{"formula": "Sr6Te3Se2S", "sg": "C2/m", "case": "absolute temperature 300 K", "xc": "r²SCAN+rVV10", "wavenumber below which modes carry 50% of the heat in a polycrystal with 100 nm grains [cm^-1]": 61, "wavenumber below which modes carry 90% of the heat in a polycrystal with 100 nm grains [cm^-1]": 112}
{"formula": "Tl2Cu2NpS4", "sg": "C2/m", "case": "absolute temperature 300 K", "xc": "DFT-r2SCAN", "wavenumber below which modes carry 50% of the heat in a polycrystal with 100 nm grains [cm^-1]": 40, "wavenumber below which modes carry 90% of the heat in a polycrystal with 100 nm grains [cm^-1]": 229}
{"formula": "InSiO3", "sg": "P-31m", "case": "absolute temperature 600 K", "xc": "DFT-r2SCAN", "wavenumber below which modes carry 50% of the heat in a polycrystal with 100 nm grains [cm^-1]": 74, "wavenumber below which modes carry 90% of the heat in a polycrystal with 100 nm grains [cm^-1]": 390}
{"formula": "half-Heusler LuNiBi", "sg": "F-43m", "case": "absolute temperature 300 K", "xc": "DFT-r2SCAN", "wavenumber below which modes carry 50% of the heat in a polycrystal with 100 nm grains [cm^-1]": 75, "wavenumber below which modes carry 90% of the heat in a polycrystal with 100 nm grains [cm^-1]": 120}
{"formula": "MgTe2O5", "sg": "Pbcn", "case": "at 300 K", "xc": "DFT-r2SCAN", "wavenumber below which modes carry 50% of the heat in a polycrystal with 100 nm grains [cm^-1]": 54, "wavenumber below which modes carry 90% of the heat in a polycrystal with 100 nm grains [cm^-1]": 233}
{"formula": "BaCaCrF7", "sg": "P2/c", "case": "absolute temperature 300 K", "xc": "r²SCAN+U", "wavenumber below which modes carry 50% of the heat in a polycrystal with 100 nm grains [cm^-1]": 51, "wavenumber below which modes carry 90% of the heat in a polycrystal with 100 nm grains [cm^-1]": 250}
{"formula": "MgTe (magnesium telluride)", "sg": "P63/m", "case": "absolute temperature 300 K", "xc": "r²SCAN+rVV10", "wavenumber below which modes carry 50% of the heat in a polycrystal with 100 nm grains [cm^-1]": 38, "wavenumber below which modes carry 90% of the heat in a polycrystal with 100 nm grains [cm^-1]": 108}
{"formula": "hexagonal FeInO3", "sg": "P63/mmc", "case": "at 600 K", "xc": "r²SCAN+U", "wavenumber below which modes carry 50% of the heat in a polycrystal with 100 nm grains [cm^-1]": 122, "wavenumber below which modes carry 90% of the heat in a polycrystal with 100 nm grains [cm^-1]": 282}
{"formula": "Zn3(BO3)(PO4)", "sg": "Cm", "case": "at 600 K", "xc": "DFT-r2SCAN", "wavenumber below which modes carry 50% of the heat in a polycrystal with 100 nm grains [cm^-1]": 59, "wavenumber below which modes carry 90% of the heat in a polycrystal with 100 nm grains [cm^-1]": 282}
{"formula": "YGaTeO6", "sg": "P-31c", "case": "absolute temperature 300 K", "xc": "DFT-r2SCAN", "wavenumber below which modes carry 50% of the heat in a polycrystal with 100 nm grains [cm^-1]": 92, "wavenumber below which modes carry 90% of the heat in a polycrystal with 100 nm grains [cm^-1]": 227}
{"formula": "Ba3SrMg2Si4O14", "sg": "Cm", "case": "absolute temperature 300 K", "xc": "DFT-r2SCAN", "wavenumber below which modes carry 50% of the heat in a polycrystal with 100 nm grains [cm^-1]": 57, "wavenumber below which modes carry 90% of the heat in a polycrystal with 100 nm grains [cm^-1]": 457}
{"formula": "NiSnO3 (nickel stannate)", "sg": "R-3", "case": "absolute temperature 600 K", "xc": "r²SCAN+U", "wavenumber below which modes carry 50% of the heat in a polycrystal with 100 nm grains [cm^-1]": 90, "wavenumber below which modes carry 90% of the heat in a polycrystal with 100 nm grains [cm^-1]": 229}